We ran r2SCAN meta-GGA on Pd7 V3 in C2/m and found that its states at the Fermi level per eV per atom of its element (V 3d) is 1.52 and its states at the Fermi level per eV per atom of its element (Pd 4d) is 0.33.

When Cr1 Na3 Sc3 Se8 in R3̄m is calculated with r2SCAN meta-GGA, the states at the Fermi level per eV per atom of its element (Sc 3d) is 0.053, the states at the Fermi level per eV per atom of its element (Cr 3d) is 0.42 and the states at the Fermi level per eV per atom of its element (Se 4p) is 0.37.

When Ca3 Ir2 La1 Mn2 O12 in P1 is calculated with r2SCAN+U, the states at the Fermi level per eV per atom of its element (Ca 3d) is 0.030, the states at the Fermi level per eV per atom of its element (La 5d) is 0.043, the states at the Fermi level per eV per atom of its element (La 4f) is 0.019, the states at the Fermi level per eV per atom of its element (Mn 3d) is 0.19, the states at the Fermi level per eV per atom of its element (Ir 5d) is 1.24 and the states at the Fermi level per eV per atom of its element (O 2p) is 0.18.

We ran r2SCAN meta-GGA on Bi1 La1 Rh1 in Pnma and found that its states at the Fermi level per eV per atom of its element (La 5d) is 0.69, its states at the Fermi level per eV per atom of its element (La 4f) is 0.12, its states at the Fermi level per eV per atom of its element (Rh 4d) is 0.94, its states at the Fermi level per eV per atom of its element (Bi 6s) is 0.045 and its states at the Fermi level per eV per atom of its element (Bi 6p) is 0.68.

When Ni2CuAl in I4/mmm is calculated with r2SCAN meta-GGA, the states at the Fermi level per eV per atom of its element (Ni 3d) is 0.30, the states at the Fermi level per eV per atom of its element (Cu 3d) is 0.11 and the states at the Fermi level per eV per atom of its element (Al 3p) is 0.23.

When Ag12 Al6 Ga1 in R3̄ is calculated with r2SCAN meta-GGA, the states at the Fermi level per eV per atom of its element (Ag 4d) is 0.054, the states at the Fermi level per eV per atom of its element (Ga 4s) is 0.16, the states at the Fermi level per eV per atom of its element (Ga 4p) is 0.58 and the states at the Fermi level per eV per atom of its element (Al 3p) is 0.33.

When Ga2 Ir7 Y3 in R3̄m is calculated with r2SCAN meta-GGA, the states at the Fermi level per eV per atom of its element (Y 4d) is 0.44, the states at the Fermi level per eV per atom of its element (Ir 5d) is 0.61, the states at the Fermi level per eV per atom of its element (Ga 4s) is 0.041 and the states at the Fermi level per eV per atom of its element (Ga 4p) is 0.24.

We ran r2SCAN meta-GGA on Mg2 Rh1 Sr1 Zn1 in P4/mmm and found that its states at the Fermi level per eV per atom of its element (Sr 4d) is 0.86, its states at the Fermi level per eV per atom of its element (Rh 4d) is 0.19 and its states at the Fermi level per eV per atom of its element (Zn 3d) is 0.007.

We ran r2SCAN meta-GGA on Al1 Ge1 V1 in P4/nmm and found that its states at the Fermi level per eV per atom of its element (V 3d) is 1.21, its states at the Fermi level per eV per atom of its element (Al 3p) is 0.15, its states at the Fermi level per eV per atom of its element (Ge 4s) is 0.015 and its states at the Fermi level per eV per atom of its element (Ge 4p) is 0.074.

When Th7Ru3 in P63mc is calculated with r2SCAN meta-GGA, the states at the Fermi level per eV per atom of its element (Th 6d) is 0.79, the states at the Fermi level per eV per atom of its element (Th 5f) is 0.23 and the states at the Fermi level per eV per atom of its element (Ru 4d) is 0.30.

When As1 Ca1 Rh6 Sb3 in P6̄m2 is calculated with r2SCAN meta-GGA, the states at the Fermi level per eV per atom of its element (Ca 3d) is 0.21, the states at the Fermi level per eV per atom of its element (Rh 4d) is 0.68, the states at the Fermi level per eV per atom of its element (Sb 5s) is 0.035, the states at the Fermi level per eV per atom of its element (Sb 5p) is 0.32, the states at the Fermi level per eV per atom of its element (As 4s) is 0.007 and the states at the Fermi level per eV per atom of its element (As 4p) is 0.29.

We ran r2SCAN meta-GGA on As1 O4 Rh1 in Cmmm and found that its states at the Fermi level per eV per atom of its element (Rh 4d) is 0.24, its states at the Fermi level per eV per atom of its element (As 4s) is 0.019, its states at the Fermi level per eV per atom of its element (As 4p) is 0.002 and its states at the Fermi level per eV per atom of its element (O 2p) is 0.045.

We ran r2SCAN meta-GGA on HfTa2Si in Cmcm and found that its states at the Fermi level per eV per atom of its element (Hf 5d) is 0.47, its states at the Fermi level per eV per atom of its element (Ta 5d) is 0.73 and its states at the Fermi level per eV per atom of its element (Si 3p) is 0.075.

We ran r2SCAN meta-GGA on Cr3 Si1 Ta2 in R3̄m and found that its states at the Fermi level per eV per atom of its element (Ta 5d) is 0.29, its states at the Fermi level per eV per atom of its element (Cr 3d) is 0.34 and its states at the Fermi level per eV per atom of its element (Si 3p) is 0.086.

We ran r2SCAN meta-GGA on Fe1 La4 Mg1 in F4̄3m and found that its states at the Fermi level per eV per atom of its element (La 5d) is 1.06, its states at the Fermi level per eV per atom of its element (La 4f) is 0.098 and its states at the Fermi level per eV per atom of its element (Fe 3d) is 0.87.

We ran r2SCAN meta-GGA on As4 La2 Pd1 Rh3 in P4̄m2 and found that its states at the Fermi level per eV per atom of its element (La 5d) is 0.48, its states at the Fermi level per eV per atom of its element (La 4f) is 0.10, its states at the Fermi level per eV per atom of its element (Rh 4d) is 0.68, its states at the Fermi level per eV per atom of its element (Pd 4d) is 0.47, its states at the Fermi level per eV per atom of its element (As 4s) is 0.043 and its states at the Fermi level per eV per atom of its element (As 4p) is 0.35.